| compound | symmetry | case | functional | remark | result |
|---|---|---|---|---|---|
| TaNbTe$_2$ | P$\bar{6}$2m, No. 189 | - | OFR2 | - | density of states within about 0.4 eV of the Fermi level 0.681 states/eV per atom; energy of mixing from NbTe and TaTe in the P-6m2 structure -5.040 meV/atom |
| ThOHCl | R$\bar{3}$m, No. 166 | - | r²SCAN+D3(BJ) | - | lowest optical phonon at the zone centre (negative if imaginary) 66.17 cm⁻¹ |
| Lu2Si2O7 | Fd-3m | - | DFT (PBEsol) | - | elastic constant C44 138.6 GPa; Poisson's ratio (Hill average) 0.250; longitudinal speed of sound in a polycrystal 7.415 km/s; transverse speed of sound in a polycrystal 4.280 km/s; elastic Debye temperature 661.9 K |
| CdHg$_2$S$_3$ | Cc, No. 9 | - | Stillinger-Weber (force field) | - | lowest optical phonon at the zone centre (negative if imaginary) 63.82 cm⁻¹ |
| Pb$_4$CdSe$_5$ | R$\bar{3}$m, No. 166 | - | GFN1-xTB (tight binding) | - | volume 25.8 Å³ per atom |
| SrMgZn2 | R-3m | - | MACE-MPA-0 (machine-learned potential) | - | formation energy -0.17 eV per atom |
| FeIr$_2$Rh | I$\bar{4}$m2, No. 119 | - | hybrid DFT (HSE06) | - | net magnetic moment 1.00 μB per atom |
| WMoSi$_2$ | Imm2, No. 44 | - | SevenNet-l3i5 (machine-learned potential) | - | lowest optical phonon at the zone centre (negative if imaginary) 40.24 cm⁻¹ |
| MgRuSn$_2$O$_6$ | C2/m, No. 12 | - | MVS | - | density of states within about 0.2 eV of the Fermi level 0.309 states/eV per atom; spin polarisation near the Fermi level -69.53 %; largest spin moment on one atom 0.516 μB |
| MgFePt$_2$ | P4/mmm, No. 123 | under biaxial strain of +0.5% in the (001) plane | DFT (PBEsol) | without LO-TO splitting | highest zone-center phonon frequency 306 cm⁻¹ |
| Sc$_3$GaInN$_5$ | Imm2, No. 44 | - | SevenNet-0 (machine-learned potential) | doubtful: the cell is unstable against strain in DFT | shear modulus (Hill average) 101.8 GPa; Young's modulus (Hill average) 260.4 GPa; Poisson's ratio (Hill average) 0.279; longitudinal speed of sound in a polycrystal 7.690 km/s; transverse speed of sound in a polycrystal 4.258 km/s; elastic Debye temperature 625.4 K |
| IrO2 | P42/mnm | +2.25% shear strain between [100] and [001] | MACE-MPA-0 (machine-learned potential) | - | energy relative to the unstrained cell 1.750 meV/atom; shear stress 2.247 GPa |
| Ca$_3$AuAl$_3$Si$_2$ | P$\bar{6}$2m, No. 189 | - | MACE-MPA-0 (machine-learned potential) | - | volume 20.2 Å³ per atom |
| SnPbSi | P3m1 | - | hybrid DFT (HSE06) | - | lowest optical phonon at the zone centre (negative if imaginary) 27.15 cm⁻¹ |
| In$_2$GaAlN$_4$ | I$\bar{4}$, No. 82 | - | DFT (PBEsol) | - | volume 13.0 Å³ per atom |
| Mg2LaNbO6 | R3 | - | DFT (r2SCAN) | - | static dielectric constant 19.3 |